Calculated properties

When the reaction N-[C3H7Cl2Si]* + MoO2Cl2 → N-MoOCl2(O[C3H7Cl2Si])* at a full inhibitor layer of trichloro(propyl)silane (bound by Si(nPr)Cl3 + H* → SiC3H7Cl2* + HCl; 2.6 per nm²), less one molecule per cell, on NH$_{2}$/NH-terminated amorphous Si$_{3}$N$_{4}$ (4.3 NH$_{2}$/nm², 4.3 NH/nm²) (lateral cell area: 1.16 nm²) is calculated with r²SCAN+rVV10 (remark: an unconfirmed saddle; one patch of a glass that a learned potential made; the slab has a lower form), the Bader partial charge on the reacting N atom in the transition-state structure is -1.88 e, the Bader partial charge on the reacting Si atom in the transition-state structure is 3.01 e, the Bader partial charge on the reacting Mo atom in the transition-state structure is 2.50 e and the Bader partial charge on the reacting O atom in the transition-state structure is -1.04 e.